| Formula | Space group | Method | Result |
|---|---|---|---|
| monoclinic MgPu$_2$O$_8$ | C2/m | r²SCAN shifted to the HSE06 gap | refractive index at 589 nm approximately along c* 1.86; refractive index for 589 nm light polarised parallel to the b-axis 2.54; refractive index at 589 nm in a direction 3° from the a axis 2.64 |
| monoclinic LaGeTe$_3$ | P2$_1$/c | r²SCAN+rVV10 shifted to the HSE06 gap | refractive index n for 589 nm light polarised at 22° to the c axis 4.02; refractive index for 589 nm light polarised parallel to the b-axis 4.06; refractive index at 589 nm in a direction 57° from the a axis 4.46 |
| tetragonal NaTlHgF$_6$ | P4$_2$nm | r²SCAN shifted to the HSE06 gap | RI at 589 nm (polarization ⊥ c) 1.60; refractive index along the c axis at 589 nm 1.63 |
| monoclinic CsSnICl$_2$ | P2$_1$/m | r²SCAN+rVV10 shifted to the HSE06 gap | refractive index n for 589 nm light polarised normal to (001) 1.91; refractive index for 589 nm light polarised parallel to the b-axis 1.98; real part of the refractive index for E ∥ a at 589 nm 2.67 |
| rhombohedral Tl$_3$Ho$_3$PaS$_8$ | R-3m | r²SCAN+rVV10 shifted to the HSE06 gap | RI at 589 nm (polarization ⊥ c) 2.55; refractive index along the c axis at 589 nm 2.57 |
| trigonal NaMgGaF$_6$ | P-31c | r²SCAN shifted to the HSE06 gap | RI at 589 nm (polarization ⊥ c) 1.39; refractive index along the c axis at 589 nm 1.37 |
| LiTl3Mo2O8 | P63mc | r²SCAN shifted to the HSE06 gap | RI at 589 nm (polarization ⊥ c) 2.15; refractive index along the c axis at 589 nm 2.16 |
| LiCe3SiS7 | P63 | r²SCAN shifted to the HSE06 gap | RI at 589 nm (polarization ⊥ c) 2.39; refractive index along the c axis at 589 nm 2.40 |
| triclinic C$_{11}$H$_{11}$BrO$_2$S | P-1 | r²SCAN+rVV10 shifted to the HSE06 gap | refractive index at 589 nm in a direction 36° from the a axis 1.59; real part of the refractive index at 589 nm with the electric field 33° off the b axis 1.81; refractive index n for 589 nm light polarised at 26° to the c axis 2.00 |
| monoclinic C$_7$H$_6$CuIN$_4$ | C2 | r²SCAN+rVV10 shifted to the HSE06 gap | refractive index n for 589 nm light polarised at 47° to the c axis 1.82; refractive index for 589 nm light polarised parallel to the b-axis 1.98; refractive index at 589 nm in a direction 34° from the a axis 2.03 |
| orthorhombic C$_{10}$H$_{10}$Cl$_5$FeN$_2$ | Ama2 | r²SCAN+rVV10 shifted to the HSE06 gap | real part of the refractive index for E ∥ a at 589 nm 2.04; refractive index for 589 nm light polarised parallel to the b-axis 1.80; refractive index along the c axis at 589 nm 1.99 |
| tetragonal Na$_5$Co$_2$S$_4$Br | I4mm | r²SCAN shifted to the HSE06 gap | RI at 589 nm (polarization ⊥ c) 1.92; refractive index along the c axis at 589 nm 2.11 |